## (010) β-Ga2O3 hydroxylated to 5.8 bridging and 5.8 terminal OH/nm², Cl atom (in Cl3Zr; bonded to Zr; accepting an H bond from O) of the adsorbed product of the step O-H* + ZrCl4 → O-ZrCl3* + HCl, θ = 0.73 nm⁻²
r2SCAN+rVV10 results
remark: the product may have lower forms
bond distance R(Cl–Zr): 2.53 Å
H···A contact length of the accepted hydrogen bond (D = O): 2.22 Å
vertical offset Δz from the highest non-H atom of the pre-adsorption surface: 0.3 Å